r2SCAN+rVV10//rev-vdW-DF2 predicts that the reaction Ru(EtCp)(dmpd)* → Ru(EtCp)* + dmpd* on Ru(0001) precovered with 1.3 dmpd per nm² (1.59 nm² cell, dmpd: 2,4-dimethylpentadienyl) (remark: the same calculation in rev-vdW-DF2 missed its lab check on clean surfaces' barriers; any barrier to entering the layer is left out; only an estimate, as no saddle converged) has an E_a,app (from the gas-phase reactant) of -0.41 eV. RPBE//rev-vdW-DF2 predicts that Mo(C6H6)2* dissociation into Mo(C6H6)* and C6H6* on Mo(110) with 4.6 preadsorbed NH per nm² (1.75 nm² cell) (remark: any barrier to entering the layer is left out; the saddle is mainly another motion than the bond's breaking) has an E_a,app (from the gas-phase reactant) of 1.76 eV.